SiO₂ (silica) [No. 1], Sb dopant on a Si site (Sb_Si) (site 3 of 4), 1 in every 8 substituted; DFT-PBE; net spin magnetisation per cell: 1 Bohr magnetons; largest local spin magnetic moment μ_spin: 0.233 Bohr magnetons